amorphous Si3N4 with 4.3 NH2 and 4.3 NH per nm², reaction [CH3O3S]* + HfCp(NMe2)3 → NMe2* + [CH3O3S]Hf(C5H5)(NMe2)2 (HfCp(NMe2)3 = (cyclopentadienyl)tris(dimethylamido)hafnium) at a full inhibitor layer of methanesulfonic acid (bound by MeSO3H + NH2* → CH3SO3* + NH3; 3.4 per nm²), less one molecule per cell,, 1.16 nm² cell; rev-vdW-DF2//r2SCAN+rVV10 (remark: not checked against measurements; its edge-sharing tetrahedra may be unusually reactive; one patch of a glass that a learned potential made; the slab has a lower form); reaction energy (from the separated reactants to the adsorbed products) -0.89 eV; reaction energy (from the separated reactants to the separated products) -0.39 eV
elementary step cyclo[C(C(C)(CH))CCC(CH$_3$)(O)CHCH]* -> cyclo[C(C(C)$_2$)CCC(CH$_3$)(O)CHCH]* + H* on the Ru(10$\bar{1}$1) surface; optB88-vdW//rev-vdW-DF2 (remark: not checked against measurements); reaction energy (each species adsorbed separately) 0.29 eV
the reaction cyclo[C(CHCH3)CHCHCHCH]* → cyclo[C(CHCH2)CHCHCHCH]* + H* on Ir(211); RPBE//rev-vdW-DF2 (remark: not checked against measurements); reaction energy (each species adsorbed separately) -0.53 eV
clean Mo(110) surface, reaction Mo(NtBu)2(NMe2)2 → Mo(NtBu)2(NMe2)* + NMe2* (Mo(NtBu)2(NMe2)2 = bis(tert-butylimido)bis(dimethylamido)molybdenum) at a full inhibitor layer of ethanol (bound by EtOH → C2H5O* + ½ H2; 5.9 per nm²), less one molecule per cell,, 1.54 nm² cell; r2SCAN+rVV10 (remark: not checked against measurements; a product has no bond to the surface, and might desorb; the inhibitors move aside, over an unknown barrier; the reference layer relaxed to a lower form); reaction energy (from the separated reactants to the adsorbed products) 0.06 eV
amorphous SiO2 with 4.1 OH per nm², carrying the product of O-H* + Ru(PhEt)(Et-chd) → O-Ru(PhEt)(Et-chd·H)*, reaction Ru(PhEt)(Et-chd·H)* + H2 → RuH(PhEt)* + Et-chd·H2, 1.45 nm² cell; rev-vdW-DF2//r2SCAN+rVV10 (remark: not checked against measurements; one patch of a glass that a learned potential made; the precursor's own reaction is doubtful; the slab has a lower form); reaction energy (from the separated reactants to the adsorbed products) -0.25 eV; reaction energy (from the separated reactants to the separated products) 0.44 eV; desorption energy of the gaseous product 0.69 eV
the reaction cyclo[CH2CH2CH2CH2CH2CH2CHCH]* → cyclo[CH2CH2CH2CHCH2CH2CHCH]* + H* on Cu(111); rev-vdW-DF2 (remark: not checked against measurements); reaction energy (each species adsorbed separately) 1.14 eV
a-HfO$_2$ (6.7 OH/nm²), reaction Hf(NMe2)4 → HfC8H24N4(H)* (in which the surface's O-H bond parts, with what it took from the surface in brackets; Hf(NMe2)4 = tetrakis(dimethylamido)hafnium) at a full inhibitor layer of iodoethane (bound by EtI → C2H5* + I*; 1.7 per nm²), 1.19 nm² cell; rev-vdW-DF2//r2SCAN+rVV10 (remark: not checked against measurements; one patch of a glass that a learned potential made; other bonds change too); reaction energy (from the separated reactants to the adsorbed products) -1.80 eV
Cl–H bond scission in adsorbed HCl on Rh(111) with a Cl precoverage of 4.0 × 10^14 cm⁻², 1.01 nm² cell; optB88-vdW//rev-vdW-DF2 (remark: not checked against measurements; an adsorbed state may be short-lived); reaction energy (each species adsorbed separately) -0.93 eV